Calculated properties

H2* splitting into 2 H* on Rh(211) precovered with 2.2 hfac per nm², 1.78 nm² cell, hfac: hexafluoroacetylacetonate | harmonic transition-state theory on optB88-vdW//rev-vdW-DF2 (remark: the same calculation in rev-vdW-DF2 missed its lab check on clean surfaces' barriers; it may split as it lands; the search may have missed a lower arrangement of the layer) | base-10 logarithm of the forward reaction rate constant in s⁻¹ at 200 °C 13.0 | base-10 logarithm of the forward reaction rate constant in s⁻¹ at 300 °C 13.1 | base-10 logarithm of the forward reaction rate constant in s⁻¹ at 400 °C 13.1
the reaction Ru(acac)* → Ru(CH3C(O)CHC(CH2)O)* + H* on Ru(10-11), acac: acetylacetonate | harmonic transition-state theory on RPBE//rev-vdW-DF2 (remark: close to its periodic image, so may depend on the cell's size) | base-10 logarithm of the forward reaction rate constant in s⁻¹ at 200 °C 10.8 | base-10 logarithm of the forward reaction rate constant in s⁻¹ at 300 °C 11.1 | base-10 logarithm of the forward reaction rate constant in s⁻¹ at 400 °C 11.4
the reaction CH3CH2CHCH2* → CH3CHCHCH2* + H* on Ir(100) | harmonic transition-state theory on RPBE//rev-vdW-DF2 | base-10 logarithm of the forward reaction rate constant in s⁻¹ at 200 °C 8.9 | base-10 logarithm of the forward reaction rate constant in s⁻¹ at 300 °C 9.6 | base-10 logarithm of the forward reaction rate constant in s⁻¹ at 400 °C 10.0 | log10 of the site-normalized backward rate constant in s⁻¹ at unit coverages, 300 °C 4.9 | log10 of the reactive sticking coefficient at 300 °C -3.1